Computed values

When Ti4Co2In5 [P2/m] is calculated with r2SCAN (remark: metallic, and in good metals electrons carry most of the heat), the bulk modulus divided by modulus of rigidity is 1.59, the longitudinal speed of sound is 5.05 km/s, the transverse sound velocity is 2.95 km/s, the mean sound velocity v_m is 3.27 km/s, the Debye characteristic temperature is 372 K and the κ_L,min is 0.89 W/m·K.